Computed values

Crystal, System, Functional, Remark, Electron barrier (interface that the polarization points away from) [eV], Electron barrier (interface that the polarization points toward) [eV], Hole barrier (interface that the polarization points away from) [eV], Hole barrier (interface that the polarization points toward) [eV]
(001)-oriented polar orthorhombic HfO2 (space group Pca2_1) between short-circuited (110)-oriented molybdenum electrodes, "8 cation planes thick, bcc Mo strained to fit the film, abrupt single-domain model, polarization counted from cubic fluorite, with 1/2 N added for each outermost cation at its top interface, polarized away from the top interface", TASK on r2SCAN+rVV10 geometries, the same calculation in HSE06 missed its lab check, 2.43, 2.85, 3.43, 3.01
a shorted capacitor of polar (Pca21) Hf0.5Zr0.5O2 (001) between W(110) electrodes, "8 cation planes thick, ordered alloy, bcc W strained to fit the film, abrupt single-domain model, polarization counted from cubic fluorite, with Ru in place of the metal of the electrode's first plane at its top interface, polarized away from the top interface", PBEsol on r2SCAN+rVV10 geometries, the same calculation in HSE06 missed its lab check, 1.68, 1.75, 2.35, 2.28
(001)-oriented polar orthorhombic HfO2 (space group Pca2_1) between short-circuited (110)-oriented tungsten electrodes, "8 cation planes thick, bcc W strained to fit the film, abrupt single-domain model, polarization counted from cubic fluorite, with 1/2 O added and 1/2 H added for each outermost cation at its top interface, polarized away from the top interface", PBEsol with a finer k-mesh on r2SCAN+rVV10 geometries, the same calculation in HSE06 missed its lab check, 1.75, 2.08, 2.64, 2.31
"IrO2/o-Hf0.5Zr0.5O2/IrO2 stack in short circuit ((001)-oriented Pca2_1 film, O-terminated (100) electrodes)", "8 cation planes thick, ordered alloy, rutile IrO2 strained to fit the film, abrupt single-domain model, polarization counted from cubic fluorite, with 1/2 O removed and 1/2 F added for each outermost cation at its top interface, polarized away from the top interface", HSE06 band edges on the r2SCAN+rVV10 line-up, this method missed its lab check, 3.27, 2.02, 2.47, 3.72
short-circuited HfN(111)/wz-Ga0.67Sc0.33N(0001)/HfN(111) heterostructure with each electrode terminated by its N plane, "t_FE = 8 cation layers, ordered alloy (minority-cation zigzag chains), B1-HfN strained to match the FE, single domain, abrupt electrode/FE interfaces", HSE06 band edges on the r2SCAN+rVV10 line-up, this method missed its lab check; an electrode reconstructed, 3.14, 1.56, 1.10, 2.68
(001)-oriented polar orthorhombic Hf0.5Zr0.5O2 (space group Pca2_1) between short-circuited (110)-oriented molybdenum electrodes, "8 cation planes thick, ordered alloy, bcc Mo strained to fit the film, abrupt single-domain model, polarization counted from cubic fluorite, with Zn in place of all the outermost cations and 1 O removed for each outermost cation at its top interface, polarized toward the top interface", HSE06 band edges on the r2SCAN+rVV10 line-up, this method missed its lab check; the film became distorted at an interface, 2.06, 2.10, 3.67, 3.62
shorted MIM capacitor with a wurtzite Al0.67Sc0.33N(0001) dielectric and Mo(110) electrodes, "8 cation planes thick, ordered alloy with zigzag chains of the rarer cation, at -2% biaxial strain, bcc Mo strained to fit the film, abrupt single-domain model", PBEsol with a finer k-mesh on r2SCAN+rVV10 geometries, the same calculation in HSE06 missed its lab check; the electrode is strained by up to 6.3%, 0.90, 1.50, 2.19, 1.59
"TiN/o-ZrO2/TiN stack in short circuit ((001)-oriented Pca2_1 film, Ti-terminated (111) electrodes)", "8 cation planes thick, rock-salt TiN strained to fit the film, abrupt single-domain model, polarization counted from cubic fluorite, with 1/2 O added and 1/2 H added for each outermost cation at its top interface, polarized away from the top interface", PBEsol with a finer k-mesh on r2SCAN+rVV10 geometries, "the same calculation in HSE06 missed its lab check; a band edge is near the Fermi level in r2SCAN+rVV10, so carriers may spill into the film; electrons in the film probably pin an interface's barrier", 0.69, 0.22, 3.17, 3.63